Simulation summary

## CoAl [R-3m], spins ferromagnetic
DFT (PBE) results
electronic DOS in a window of about ±0.4 eV centered on the Fermi energy: 0.878 states/eV per atom
spin polarization near the Fermi level: -33.35 %
maximum local spin moment: 0.724 μ_B